First-principles data

GaSnO2 (space group R-3m)
functional: linear response in r²SCAN
electron-phonon coupling λ in r2SCAN: 0.36